r²SCAN+rVV10 run on Ge(001)-(2×1):H surface, apart from the reacting sites, reaction H2Se(g) → SeH* + H* (dissociative adsorption) at the two atoms of one dimer (bare Ge and bare Ge), lateral cell area of 2.56 nm² finished: interatomic distance of the newly created Se-Ge bond in the reaction product = 2.38 Å, interatomic distance of the newly created H-Ge bond in the reaction product = 1.54 Å